Calculated properties

With LDA on r2SCAN+rVV10 geometries, we obtain for a polar Pca2_1 ZrO2(001) slab between the Ti faces of two TiN(111) electrodes shorted together (8 cation planes thick, rock-salt TiN strained to fit the film, abrupt single-domain model, polarization counted from cubic fluorite, with 1/2 H added for each outermost cation at its top interface, polarized away from the top interface) (remark: not checked against measurements; includes any change in the interface's reconstruction) a change in total energy upon H addition to the stoichiometric interface, vs. H2 at 0 K, uncorrected of -0.96 eV per H added.